Calculated properties

Task: estimate the rVV10 result for rhombohedral ordered Si0.125Ge0.875 (R3, rhombohedral) (remark: doubtful: it includes the strain energy of another functional's geometry).
Answer: energy of mixing from Si and Ge in the Ia-3 structure 16.17 meV/atom